WC gives hexagonal CRuZr<sub>2</sub> (P6<sub>3</sub>/mmc) (remark: doubtful: it includes the strain energy of another functional's geometry) an E<sub>f</sub> of -0.5 eV per atom.
AM05 predicts that LaIn3 (Pm-3m) (remark: doubtful: it includes the strain energy of another functional's geometry) has an E<sub>f</sub> of -0.5 eV per atom. In experiments on LaIn3 (Pm-3m), the formation enthalpy is -209 kJ/mol (AuCu3 type, 298 K, calorimetry).
PBEsol predicts that cubic AuMg<sub>4</sub>Rh<sub>3</sub> (Im-3m) has an E<sub>f</sub> of -0.5 eV per atom.
WC gives trigonal NWZr (P3m1) an E<sub>f</sub> of -0.8 eV per atom.
LDA predicts that tetragonal Cu<sub>2</sub>MoRu (P4/mmm) has an E<sub>f</sub> of 0.3 eV per atom.
PET-OMAD-S (machine-learned potential) predicts that rhombohedral B<sub>6</sub>Nb<sub>2</sub>Ta (R-3m) has an E<sub>f</sub> of -0.8 eV per atom.
MACE-MPA-0 (machine-learned potential) predicts that HfZrC2 (P4/mmm) has an E<sub>f</sub> of -0.9 eV per atom.
r2SCAN gives CaGaN (P4/nmm) an E<sub>f</sub> of -0.9 eV per atom.
r2SCAN gives TiW2 (I4/mmm) an E<sub>f</sub> of 0.0 eV per atom.
LDA predicts that tetragonal HgS<sub>2</sub>Sn (P-4m2) has an E<sub>f</sub> of -0.2 eV per atom.
optB88-vdW predicts that TiAgGa2 (P3m1) has an E<sub>f</sub> of 0.0 eV per atom.
LDA gives stishovite (SiO2) (P42/mnm) an E<sub>f</sub> of -3.2 eV per atom. In the lab, SiO2 (P42/mnm) shows a formation enthalpy of -874.4 kJ/mol (stishovite, 298 K).
SevenNet-l3i5 (machine-learned potential) gives rhombohedral CMoW (R3m) an E<sub>f</sub> of -0.1 eV per atom.
LDA gives tetragonal BaMoO<sub>4</sub> an E<sub>f</sub> of -2.9 eV per atom. Experiment gives BaMoO4 (I41/a) a formation enthalpy of -370 kcal/mol, or -2.67 eV/atom (298 K).
LDA predicts that Cs3Br2Cl (P-3m1) has an E<sub>f</sub> of -2.1 eV per atom.
PBEsol predicts that C1 Mo1 N2 Ti2 (I4/mmm) has an E<sub>f</sub> of -1.2 eV per atom.